Computed values

monoclinic copper mercury aluminum selenide CuHgAlSe3 in Cm by SevenNet-l3i5 (machine-learned potential) => shear modulus (Hill average) 18.10 GPa, Young's modulus (Hill average) 48.80 GPa, Poisson's ratio (Hill average) 0.348, longitudinal speed of sound in a polycrystal 3.635 km/s, transverse speed of sound in a polycrystal 1.754 km/s, elastic Debye temperature 201.2 K
tetragonal intermetallic YAu4Mg2 in I4/mmm by PET-OMAD-S (machine-learned potential) => shear modulus (Hill average) 31.64 GPa, Young's modulus (Hill average) 85.74 GPa, elastic constant C11 159.9 GPa, elastic constant C12 91.98 GPa, elastic constant C13 56.56 GPa, elastic constant C33 160.1 GPa
rhombohedral HgZn3S2Se2 in R3m by MACE-MPA-0 (machine-learned potential) => shear modulus (Hill average) 20.90 GPa, Young's modulus (Hill average) 55.53 GPa, elastic constant C11 80.59 GPa, elastic constant C12 38.96 GPa, elastic constant C13 34.24 GPa, elastic constant C33 112.4 GPa
orthorhombic intermetallic RuPt2AgAl4 in Pmmm by MACE-MPA-0 (machine-learned potential) => shear modulus (Hill average) 44.95 GPa, Young's modulus (Hill average) 124.0 GPa, Poisson's ratio (Hill average) 0.379, longitudinal speed of sound in a polycrystal 4.784 km/s, transverse speed of sound in a polycrystal 2.113 km/s, elastic Debye temperature 290.7 K